DFT results

Q: What does r²SCAN on HSE06 geometries give for the Rhᵢ defect in wurtzite gallium(III) nitride (charge +1, spin 1, about C3v symmetry, nucleus: Ga with 4 N at 1.84 to 2.13 Å and 1 Rh at 2.30 Å, 2.3 Å from the atom with the most spin, mean of 3 alike)?
A: The quadrupole coupling eQVzz/h of ⁶⁹Ga is -60.1 MHz and the net spin on the atom (in its Voronoi cell) is -0.006 electrons.